Simulation summary

| Compound | Space group | Case | Functional | Electron affinity [eV] |
|---|---|---|---|---|
| MgHg3ZnTe5 | R3m | (11-20) face, 6.8 Å thick | DFT-r2SCAN | 3.8 |
| Zn5SSe2Te2 | Cm | (010) surface, 8.2 Å film | DFT-r2SCAN | 3.4 |
| CsK4H5 | C2/m | (100) surface, 11.7 Å film | DFT-r2SCAN | 0.9 |
| Cu2CdIn2Se5 | Cm | (010) face, 8.3 Å thick | N12 | 4.1 |
| CoO8Cl2 | R-3 | atomically thin sheet, 2 ML | mBEEF | 6.3 |
| Ga3AlP3Sb | R3m | (11-20) surface, 7.9 Å film | mBEEF | 4.1 |
| LaAgOSe | P4/nmm | (100) face, 4.1 Å thick | HISS | 2.9 |
| MgCd4SeTe4 | Cm | (010) face, 9.1 Å thick | TM | 3.8 |